Computed values

Compound	Space group	System	Theory	Remark	Surface energy σ [J/m²]
FePtNi	P3m1	(11$\bar{2}$0) face, film 6.7 angstroms in thickness	PBE	-	1.93
CoNbO$_{4}$	C2/m	(1 0 0) face, film 5.8 angstroms in thickness	PBEsol	-	0.98
HfTi$_{2}$N$_{3}$	I4/mmm	(1 1 0) face, film 8.7 angstroms in thickness	AM05	doubtful: it includes the strain energy of another functional's geometry	1.56
Sr$_{2}$AgAuBi$_{2}$	P$\bar{6}$m2	(11$\bar{2}$0) face, film 7.4 angstroms in thickness	PBE	-	0.58
Ti$_{2}$O$_{3}$	R$\bar{3}$c	(0001) face, film 6.9 angstroms in thickness	LDA	-	2.11
MgHgZnS3	P3m1	(11-20) surface, 6.0 Å film	PET-OMAD-S+D3(BJ) (machine-learned potential)	-	0.68
Na4SnS4	P-421c	(001) surface, 3.5 Å film	LDA	doubtful: it includes the strain energy of another functional's geometry	0.41
Ta$_{2}$Si	I4/mcm	(1 0 1) face, film 3.9 angstroms in thickness	PET-OMat-S (machine-learned potential)	-	2.40
CrAlB$_{3}$	Cm	(0 1 0) face, film 5.9 angstroms in thickness	PBEsol	doubtful	2.70
TiMo	Cmmm	(0 1 0) face, film 11.7 angstroms in thickness	LDA	-	2.52
costibite CoSbS	Pmn21	(100) surface, 3.6 Å film	PBE	-	0.65
Sr$_{3}$GaN$_{3}$	P6$_{3}$/m	(0001) face, film 5.4 angstroms in thickness	PBEsol	-	0.55